Q: What does r²SCAN give for W3Ta [Immm, no. 71]?
A: The volume is 16.3 Å³ per atom.

Task: estimate the HSE06 result for aluminum-site germanium (GeAl) in AlInO2 [R-3m, no. 166] (1 in 7) (remark: doubtful: it includes the strain energy of another functional's geometry).
Answer: substitution energy 4.18 eV

Q: What does r²SCAN give for indium-site lead (PbIn) in IGZO [R3m, no. 160] (1 in 4)?
A: The lattice constant a is 3.343 Å, the lattice constant c is 25.84 Å, the mean distance from the doped site to its 6 nearest neighbours is 2.310 Å and the change in volume per atom is 2.259 %.

Task: estimate the HSE12s result for a neutral Mg vacancy (site 4 of 5) in Mg12RhIn3 [P4/mmm] (32-atom cell).
Answer: density of states within about 0.4 eV of the Fermi level 0.384 states/eV per atom

Task: estimate the HSE06 result for the (010) Au3Sb2 surface [Ibam, no. 72] (5.7 Å film) (remark: doubtful: it includes the strain energy of another functional's geometry).
Answer: surface energy 0.49 J/m²

Task: estimate the r2SCAN+D3(BJ)-ATM+SOC result for magnesium-site calcium (CaMg) (site 2 of 2) in WScMg2O6 [R3, no. 146] (1 in 8).
Answer: density of states within about 0.4 eV of the Fermi level 0.469 states/eV per atom

Q: What does SevenNet-0 (machine-learned potential) give for CuAu2 [I4/mmm, no. 139]?
A: The formation energy is -0.04 eV per atom.

Task: estimate the HSE06 result for a neutral ruthenium antisite on the molybdenum site (RuMo) in Ru5Mo2W [Fmm2, no. 42] (32-atom cell, from the pure elements) (remark: doubtful: it includes the strain energy of another functional's geometry).
Answer: formation energy -0.14 eV

Q: What does HISS give for the (010) surface of NbCoP [Pnma] (7.1 Å film) (remark: doubtful: it includes the strain energy of another functional's geometry)?
A: The surface energy is 2.90 J/m².

Q: What does HSE06 give for SnPbBiLaO6 [R3, no. 146]?
A: The hole mass (harmonic mean over directions) is 2.982 m_e.

Q: What does HSE06 give for a neutral Fe-on-Sc antisite in Sc2Fe3Ir [R-3m] (24-atom cell)?
A: The density of states within about 0.4 eV of the Fermi level is 0.306 states/eV per atom, the spin polarisation near the Fermi level is -8.32 %, the net spin moment of the cell is 33.44 μB and the largest spin moment on one atom is 3.411 μB.

Q: What does BLYP give for Bi3In8P5 [C2, no. 5] (remark: doubtful: it includes the strain energy of another functional's geometry)?
A: The formation energy is -0.05 eV per atom.

Task: estimate the PBEsol result for the (11-20) surface of CsScGeBr6 [P312] (3.5 Å film).
Answer: ionization energy 6.16 eV

Q: What does PBEsol give for the (110) CrSr2BaF8 surface [P-1, no. 2] (3.5 Å film)?
A: The electron affinity is 2.51 eV.

Task: estimate the HSE06 result for Sr2HfS4 [Pbam].
Answer: calculated smallest direct gap 2.438 eV

Task: estimate the rev-vdW-DF2 result for the (11-20) surface of B2PSb [R3m] (6.9 Å film).
Answer: electron affinity 4.88 eV